We ran PBEsol ΔSCF on r2SCAN geometries on P on Si's site next to a vacancy of O in HfSiO4 (I41/amd) (charge -1, atom: Hf with 7 O at 1.99 to 2.36 Å, 2.3 Å from the defect) (remark: such values missed their lab check, which had only other elements; the frozen core may make Hf's shifts 10 to 20% too large) and found that its E_B(Hf 4f) − E_B(Hf 4f, perfect crystal) is -0.92 eV.

When the reaction Te-O + HF → Te-F + H-O of one molecule with one Te-O bond in amorphous TeO2 (at one 1.89 Å bond picked for a low transition state, with the attacked Te bonded to 4 O, and the leaving O to 2 Te at an angle of 107° to the bond) is calculated with r2SCAN+rVV10 (remark: a learned potential made the glass; the highest of 3 saddles; rough, as the saddle's unstable mode wasn't resolved), the zero-point energy correction to the transition-state energy relative to the free gas and the empty glass is 0.00 eV.

We ran PBEsol on HSE06 geometries on vanadium at the gallium position in InGaZnO4 (P2/m) (Ga and Zn ordered in rows, charge 0, spin 1, about Cs symmetry, nucleus: Zn with 4 O at 1.98 to 2.00 Å, 3.18 Å from the atom with the most spin, mean of 2 alike) (remark: the isotropic part lacks core polarization) and found that its ⁶⁷Zn isotropic hyperfine interaction A_iso is 7.49 MHz and its ⁶⁷Zn anisotropic hyperfine constant b (A∥ = a + 2b) is 0.14 MHz.

When platinum at the aluminum position in ordered Sc0.125Al0.875N (Cm) (alloy with ordered site occupancy, 2a crystallographic site with 4 adjacent nitrogen atoms, 1.91 Å away on average) is calculated with HSE06 (remark: spin-orbit coupling matters here, and is left out; less sure for a partly filled d or f shell; the host's gap may be too narrow), the transition level ε(2+/1+) measured from the VBM is 0.83 eV, the transition level ε(2+/1+) measured down from the CBM is 4.51 eV, the transition level ε(1+/0) measured from the VBM is 1.77 eV, the transition level ε(1+/0) measured down from the CBM is 3.57 eV, the transition level ε(0/1-) measured from the VBM is 2.74 eV and the transition level ε(0/1-) measured down from the CBM is 2.61 eV.